Simulation summary

formula, case, functional, remark, log10 of k in 1/s for the activated step at a temperature of 1100 °C, log10 of k in 1/s for the activated step at a temperature of 1350 °C, log10 of k in 1/s for the activated step at a temperature of 1600 °C
otherwise hydrogen-covered (0001) face of 4H-SiC with bilayer steps, "reaction C2H5* → H* + C2H4(g) (β-hydride elimination; the group's β H atom goes to the C atom that bore the alkyl) at two neighbouring atoms of a step's edge (C-C2H5 and C-H), 2.62 nm² cell", transition-state theory on RPBE//r2SCAN+rVV10, not checked against measurements; a lower path may exist, 3.3, 5.1, 6.4